First-principles data

According to ωB97M-V//PBE0-D3(BJ), the gas-phase reaction AlI3 + HF → AlFI2 + HI (remark: not checked against measurements; the reactants first form a complex; the barrier from the reactants' complex may be much higher) has an enthalpy of activation at 298 K (one step, relative to separated reactants) of -29.4 kJ mol⁻¹, a one-step Gibbs activation energy at 298 K and 1 bar with respect to the free reactants of 11 kJ mol⁻¹, a one-step Gibbs activation energy at 500 K and 1 bar with respect to the free reactants of 38 kJ mol⁻¹ and a one-step Gibbs activation energy at 700 K and 1 bar with respect to the free reactants of 66 kJ mol⁻¹.
At the PBE0-D3(BJ)//ωB97X-D3(BJ) level, the gas-phase reaction MoCl5 + C6H5OH → Mo(OC6H5)Cl4 + HCl (second reactant: a molecular model of a phenolic hydroxyl; surface modeled: an oxidised carbon mask, or a resist) (remark: not checked against measurements) shows an enthalpy barrier at 298 K with respect to the free reactants on the doublet potential energy surface of 4.2 kJ mol⁻¹.
According to r2SCAN-D4//PBE0-D3(BJ), the gas-phase reaction GeEt4 + HF → GeEt3F + C2H6 (remark: not checked against measurements; the barrier from the reactants' complex may be much higher) has an enthalpy of activation at 298 K (one step, relative to separated reactants) of 121.0 kJ mol⁻¹.
According to ωB97M-V//ωB97X-D3(BJ), the gas-phase oxidative addition CoCp(CO) + SiH2Cl2 → Co(SiH2Cl)CpCl(CO) (remark: this method missed its lab check on activation energies) has an enthalpy of activation at 298 K (triplet pathway, from separated reactants) of 42.6 kJ mol⁻¹.
At the ωB97M-V//PBE0-D3(BJ) level, the gas-phase reaction HfCp(OiPr)3 → HfCpH(OiPr)2 + Me2CO (remark: not checked against measurements; the saddle lies below the separated products) shows an enthalpy of activation at 298 K (one step) of 189.8 kJ mol⁻¹, a single-step barrier height in Gibbs free energy at 298 K and 1 bar of 189 kJ mol⁻¹, a single-step barrier height in Gibbs free energy at 500 K and 1 bar of 188 kJ mol⁻¹ and a single-step barrier height in Gibbs free energy at 700 K and 1 bar of 187 kJ mol⁻¹.
At the ωB97M-V//ωB97X-D3(BJ) level, the gas-phase formation of Rh(CH<sub>2</sub>CHCH<sub>2</sub>)<sub>2</sub>I and CH<sub>3</sub>CHCH<sub>2</sub> from Rh(CH<sub>2</sub>CHCH<sub>2</sub>)<sub>3</sub> and HI by protonolysis (remark: this method missed its lab check on activation energies) shows an activation enthalpy at 298 K relative to the separated reactants on the singlet surface of 30.7 kJ mol⁻¹.
According to r2SCAN-D4//ωB97M-V, the gas-phase reaction W(OEt)5 → W(OH)(OEt)4 + C2H4 (remark: not checked against measurements; the program warned about an electronic state) has an enthalpy of activation at 298 K (one step) of 206.1 kJ mol⁻¹.
At the PBE0-D3(BJ) level, the gas-phase reaction GeCl3(NiPr2) → GeCl3(NHiPr) + propene (remark: not checked against measurements) shows an enthalpy of activation at 298 K (one step) of 265.4 kJ mol⁻¹ and a molar entropy of activation for one step at 298 K and 1 bar of 9 J/(mol K).
According to r2SCAN-D4//PBE0-D3(BJ), the gas-phase reaction P(OEt)3 + NH3 → P(NH2)(OEt)2 + EtOH (remark: not checked against measurements; the barrier from the reactants' complex may be much higher) has an enthalpy of activation at 298 K (one step, relative to separated reactants) of 193.7 kJ mol⁻¹.
At the r2SCAN-D4//PBE0-D3(BJ) level, the gas-phase reaction BiH2(iPr) → BiH + C3H8 (remark: not checked against measurements; the products need a change of spin) shows an enthalpy of activation at 298 K (one step) of 136.9 kJ mol⁻¹.
At the ωB97M-V//ωB97X-D3(BJ) level, the gas-phase oxidative addition Ru(dmbd)(CO)2 + Si2H6 → Ru(SiH3)2(dmbd)(CO)2 (dmbd: 2,3-dimethylbutadiene) (remark: this method missed its lab check on activation energies) shows an activation enthalpy at 298 K relative to the separated reactants on the singlet surface of -26.2 kJ mol⁻¹.
According to ωB97M-V//PBE0-D3(BJ), the gas-phase reaction Mo(Me-amd)3 + H2 → MoH(Me-amd)2 + HMe-amd (Me-amd: N,N'-dimethylacetamidinato) (remark: not checked against measurements; oxidative addition wasn't searched) has an enthalpy of activation at 298 K (one step, relative to separated reactants) of 152.4 kJ mol⁻¹, a one-step Gibbs activation energy at 298 K and 1 bar with respect to the free reactants of 194 kJ mol⁻¹, a one-step Gibbs activation energy at 500 K and 1 bar with respect to the free reactants of 221 kJ mol⁻¹ and a one-step Gibbs activation energy at 700 K and 1 bar with respect to the free reactants of 249 kJ mol⁻¹.
At the r2SCAN-D4//ωB97X-D3(BJ) level, the gas-phase silylation Ru(C2H5)Cp(CO)2 + SiH4 → Ru(SiH3)Cp(CO)2 + C2H6 (remark: not checked against measurements; part of the path wasn't followed, so the barrier may be higher) shows an activation enthalpy at 298 K relative to the separated reactants on the singlet surface of 133.1 kJ mol⁻¹.
According to PBE0-D3(BJ)//ωB97X-D3(BJ), the gas-phase reaction Al(CH3CH(CH3)O)(CH3)2 + SiH3NHSiH3 → Al(N(SiH3)2)(CH3)2 + CH3CH(CH3)OH (second reactant: a molecular model of an imide bridge; surface modeled: silicon nitride) (remark: not checked against measurements; the saddle lies below the separated products) has an activation enthalpy at 298 K relative to the separated reactants on the singlet surface of -41.9 kJ mol⁻¹.
At the PBE0-D3(BJ) level, the gas-phase reaction Hf(OtBu)4 + H2S → Hf(OtBu)3(SH) + tBuOH (remark: not checked against measurements; the saddle lies below the separated products; the barrier from the reactants' complex may be much higher) shows an enthalpy of activation at 298 K (one step, relative to separated reactants) of -3.8 kJ mol⁻¹ and a S(TS) − ΣS(separated reactants) at 298 K and 1 bar, one step of -201 J/(mol K).
At the PW6B95-D3(BJ)//ωB97X-D3(BJ) level, the gas-phase reaction HfCp2Cl2 + cyclo[OSiH2OSiH2] → Hf(OSiH2OSiH2Cl)Cp2Cl (second reactant: a molecular model of a siloxane ring of two Si; surface modeled: silica) (remark: not checked against measurements) shows an activation enthalpy at 298 K relative to the separated reactants on the singlet surface of -28.6 kJ mol⁻¹.
At the ωB97M-V//PBE0-D3(BJ) level, the gas-phase reaction Zr(NEt2)4 + H2O → Zr(NEt2)3(OH) + HNEt2 (remark: not checked against measurements; the reactants first form a complex; the barrier from the reactants' complex may be much higher) shows an enthalpy of activation at 298 K (one step, relative to separated reactants) of -23.0 kJ mol⁻¹, a one-step Gibbs activation energy at 298 K and 1 bar with respect to the free reactants of 32 kJ mol⁻¹, a one-step Gibbs activation energy at 500 K and 1 bar with respect to the free reactants of 68 kJ mol⁻¹ and a one-step Gibbs activation energy at 700 K and 1 bar with respect to the free reactants of 102 kJ mol⁻¹.
At the r2SCAN-D4//ωB97X-D3(BJ) level, the gas-phase ligand exchange SiH3N(CH3)2 + Al(CH3)2Cl → SiH2ClN(CH3)2 + AlH(CH3)2 (remark: not checked against measurements; the saddle lies below the separated products) shows an activation enthalpy at 298 K relative to the separated reactants on the singlet surface of 32.2 kJ mol⁻¹.
According to r2SCAN-D4//PBE0-D3(BJ), the gas-phase reaction PH2(NHtBu) → PH2(NH2) + Me2C=CH2 (remark: not checked against measurements) has an enthalpy of activation at 298 K (one step) of 259.9 kJ mol⁻¹.
According to PBE0-D3(BJ), the gas-phase reaction AsH2(OSiMe3) → AsH + SiMe3(OH) (remark: not checked against measurements; the products need a change of spin) has an enthalpy of activation at 298 K (one step) of 209.7 kJ mol⁻¹ and a molar entropy of activation for one step at 298 K and 1 bar of 0 J/(mol K).
According to ωB97M(2)//PBE0-D3(BJ), the gas-phase reaction W((CH3)3CN)2(N(CH3)2)2 → WH((CH3)3CN)2(N(CH3)2) + CH3NCH2 (remark: the same calculation in ωB97M-V missed its lab check on main-group barriers) has an activation enthalpy at 298 K (one step) of 205.8 kJ mol⁻¹.
According to ωB97M(2)//ωB97M-V, the gas-phase reaction SiH3OC(CF3)(CHC(CF3)(O)) → SiHOC(CF3)(CHC(CF3)(O)) + H2 (remark: the same calculation in ωB97M-V missed its lab check on main-group barriers) has an activation enthalpy at 298 K (one step) of 268.7 kJ mol⁻¹.
At the ωB97M-V//PBE0-D3(BJ) level, the gas-phase reaction Si(NCO)4 + NH3 → Si(NCO)3(NH2) + HNCO (remark: not checked against measurements; the barrier from the reactants' complex may be much higher) shows an enthalpy of activation at 298 K (one step, relative to separated reactants) of 94.5 kJ mol⁻¹, a one-step Gibbs activation energy at 298 K and 1 bar with respect to the free reactants of 145 kJ mol⁻¹, a one-step Gibbs activation energy at 500 K and 1 bar with respect to the free reactants of 178 kJ mol⁻¹ and a one-step Gibbs activation energy at 700 K and 1 bar with respect to the free reactants of 211 kJ mol⁻¹.
According to r2SCAN+rVV10//PBE0-D3(BJ), the gas-phase reaction Al(CH3CH(CH2)CH3)2(Me-amd) → Al(CH3CH(CH2)CH3)(Me-amd)(CH3) + CH3CHCH2 (Me-amd: N,N'-dimethylacetamidinate) (remark: the same calculation in ωB97M-V missed its lab check on main-group barriers) has an activation enthalpy at 298 K (one step) of 199.5 kJ mol⁻¹.
At the r2SCAN-D4//PBE0-D3(BJ) level, the gas-phase reaction TiCp2Me2 + H2O → TiCpMe2(OH) + CpH (remark: not checked against measurements; the barrier from the reactants' complex may be much higher) shows an enthalpy of activation at 298 K (one step, relative to separated reactants) of 74.7 kJ mol⁻¹.
At the CCSD(T)//PBE0-D3(BJ) level, the gas-phase reaction GeMe4 + H2O → GeMe3(OH) + CH4 (remark: not checked against measurements; the barrier from the reactants' complex may be much higher) shows an enthalpy of activation at 298 K (one step, relative to separated reactants) of 215.8 kJ mol⁻¹.
At the r2SCAN-D4//PBE0-D3(BJ) level, the gas-phase reaction Ga(OMe)3 + H2S → Ga(OMe)2(SH) + MeOH (remark: not checked against measurements; the reactants first form a complex; the barrier from the reactants' complex may be much higher) shows an enthalpy of activation at 298 K (one step, relative to separated reactants) of -38.3 kJ mol⁻¹.
At the CCSD(T)//PBE0-D3(BJ) level, the gas-phase reaction Al(CH3CH(CH2)CH3)2(CH2CHCH2) → Al(CH3CH(CH2)CH3)(CH2CHCH2)(CH3) + CH3CHCH2 (remark: the same calculation in ωB97M-V missed its lab check on main-group barriers; a bond opens before this saddle, over an unknown barrier) shows an activation enthalpy at 298 K (one step) of 149.0 kJ mol⁻¹.
At the r2SCAN-D4//PBE0-D3(BJ) level, the gas-phase reaction GaMe2(nPr) → GaHMe2 + propene (remark: the same calculation in ωB97M-V missed its lab check) shows an enthalpy of activation at 298 K (one step) of 118.4 kJ mol⁻¹.
According to ωB97M-V//ωB97X-D3(BJ), the gas-phase reaction CoCp(CO) + Si(OH)2(OSiH3)2 → CoH(OSi(OH)(OSiH3)2)Cp(CO) (second reactant: a molecular model of a geminal silanol; surface modeled: silica) (remark: not checked against measurements) has an activation enthalpy at 298 K relative to the separated reactants on the singlet surface of 83.0 kJ mol⁻¹.
According to CCSD(T)//PBE0-D3(BJ), the gas-phase reaction InH2(vinyl) → InH3 + C2H2 (remark: not checked against measurements) has an enthalpy of activation at 298 K (one step) of 211.1 kJ mol⁻¹.
According to r2SCAN-D4//ωB97X-D3(BJ), the gas-phase abstraction Pt(MeCp)(CH3)3 + H → Pt(cyclo[C(CH2)CHCHCHCH])(CH3)3 + H2 (remark: the same calculation in ωB97M-V missed its lab check on activation energies) has an enthalpy barrier at 298 K with respect to the free reactants on the doublet potential energy surface of -5.7 kJ mol⁻¹.